{"formula": "Al1 Fe1 O6 Sb2", "sg": "Pmm2", "case": "fixed Sb2RuFeO6 cell", "xc": "PBEsol", "net magnetization [Bohr magnetons per atom]": 0.5}
{"formula": "Mn3 Si1 W2", "sg": "P6_3/mmc", "case": "magnetic moments reversed on every other (0001) plane", "xc": "PBEsol", "net magnetization [Bohr magnetons per atom]": 0.0}